- tetragonal copper dialuminide (101)/orthorhombic magnesium silicon nitride (100) interface: r²SCAN+rVV10 smallest cross-interface atomic separation 1.85 Å, interfacial dipole shift 0.71 eV
- L21 Co$_2$FeAl(110)/tetragonal zinc tin phosphide (110) interface: r²SCAN+rVV10 smallest cross-interface atomic separation 2.15 Å, interfacial dipole shift 0.42 eV
- rhombohedral bismuth(0001)/hexagonal tungsten disulfide (0001) interface: r²SCAN+rVV10 smallest cross-interface atomic separation 3.40 Å, interfacial dipole shift -0.36 eV
- 413 MAX phase AlTi$_4$N$_3$(0001)/Ruddlesden-Popper Ba$_2$ZrS$_4$(001) interface: r²SCAN+rVV10 smallest cross-interface atomic separation 2.39 Å, interfacial dipole shift 2.69 eV
- Fm-3m Ac(100) on P63mc BeO(10-10): r²SCAN+rVV10 smallest cross-interface atomic separation 2.75 Å, interfacial dipole shift -0.06 eV
- body-centered tetragonal indium(001)/wurtz-stannite Cu$_2$CdSiSe$_4$(010) interface: r²SCAN+rVV10 smallest cross-interface atomic separation 2.67 Å, interfacial dipole shift -0.32 eV
- CsCl-type PrCd(110)/cubic magnesium germanide (110) interface: r²SCAN+rVV10 smallest cross-interface atomic separation 2.79 Å, interfacial dipole shift -0.33 eV
- tetragonal Hf$_3$Si$_2$(100)/tetragonal Ba$_4$As$_2$O(001) interface: r²SCAN+rVV10 smallest cross-interface atomic separation 2.81 Å, interfacial dipole shift 1.30 eV
- I4/mcm Ta5Si3(110) on F-43m YNiSb(110): r²SCAN+rVV10 smallest cross-interface atomic separation 2.24 Å, interfacial dipole shift 0.58 eV
- I41/amd Mo2N(001) on F-43m BAs(100): r²SCAN+rVV10 smallest cross-interface atomic separation 1.56 Å, interfacial dipole shift -1.07 eV
- hexagonal LaGa$_2$(0001)/perovskite yttrium scandate (110) interface: r²SCAN+rVV10 smallest cross-interface atomic separation 2.31 Å, interfacial dipole shift 1.66 eV
- cubic YZn(110)/cation-ordered rock-salt lithium orthoniobate (110) interface: r²SCAN+rVV10 smallest cross-interface atomic separation 2.14 Å, interfacial dipole shift 1.18 eV